First-principles data

Q: What does DFT (PBEsol) give for Ge3Si7 (space group R3m)?
A: The volume is 20.8 Å³/atom.

Task: estimate the DFT (PBEsol) result for orthorhombic Ba1 O6 Pb1 Sn1 Zr1 (space group Pmmm, no. 47).
Answer: volume 14.1 Å³/atom

Task: estimate the PET-MAD-S 1.6 (machine-learned potential) result for tetragonal barium zirconium tin oxide Ba₆ZrSnO₂ (space group P4/mmm, no. 123) (uniaxial strain ∥ [001]: +3%).
Answer: volume 33.7 Å³/atom

Q: What does r2SCAN meta-GGA give for orthorhombic hafnium titanium nitride HfTiN (space group Pmn2₁, no. 31) (uniaxial strain ∥ [010]: +1.6%)?
A: The volume is 13.9 Å³/atom.

Q: What does PET-OMAD-S (machine-learned potential) give for rhombohedral Pt3 S2 Se3 Te1 (space group R3, no. 146)?
A: The volume is 20.1 Å³/atom.

Q: What does DFT (PBE) give for rhombohedral Ag1 As2 Co1 Si2 (space group R3m, no. 160)?
A: The volume is 17.3 Å³/atom.

Task: estimate the DFT-LDA result for tetragonal ordered Hf₀.₆Zr₀.₄N (space group I4/mmm, no. 139).
Answer: volume 11.3 Å³/atom

Task: estimate the MACE-MPA-0 (machine-learned potential) result for tetragonal Ba1 O6 Sc1 Sr1 Ta1 (space group P4/nmm, no. 129).
Answer: volume 14.0 Å³/atom

Task: estimate the DFT (PBE) result for monoclinic ordered In₀.₂₅Ga₀.₇₅Sb (space group Pm, no. 6) (uniaxial strain ∥ [001]: -3%).
Answer: volume 31.1 Å³/atom

Q: What does DFT (PBEsol) give for LaBiAl2O6 (space group P4/nbm)?
A: The volume is 10.7 Å³/atom.

Task: estimate the rev-vdW-DF2 result for hexagonal N2 Si1 Zn1 (space group P6̄m2, no. 187).
Answer: volume 12.1 Å³/atom

Q: What does rSCAN give for AuAg2 (space group P-3m1)?
A: The volume is 17.3 Å³/atom.